## O vacancy near the interface of SiO2 on the (0001) and (000-1) faces of 4H-SiC, 2.5 Å into amorphous SiO2 from interface 2 (C face, (000-1), of 4H-SiC), site bonded to 2 Si
hybrid DFT (HSE06) results
remark: one site in one model; one charge is only metastable; this method missed its lab check; includes rebonding
E_opt(-1 → 0) above EV of 4H-SiC: 2.74 eV
relaxation energy after the vertical transition from charge -1 to 0: 0.94 eV
offset ΔQ of the potential energy minima in the configuration coordinate diagram, 0/-1: 3.6 amu^½ Å